Formula & Case & Theory & Remark & C_Q(⁶⁷Zn) [MHz] & Quadrupole asymmetry parameter η \\
\hline
amorphous oxide of Ga and Zn in the atomic ratio 2:1 & Zn atom (bonded to 4 O; 4.00 Å from the defect) at interstitial H (charge -1; as a hydroxyl; nearest metals Ga at 2.5 Å, Ga at 2.7 Å, Ga at 3.1 Å, Ga at 3.3 Å and Ga at 3.3 Å) & r²SCAN & such values missed their lab check; a learned potential made the glass; metals trap two of the electrons; includes a lasting rearrangement of the glass & -17.7 & 0.70 \\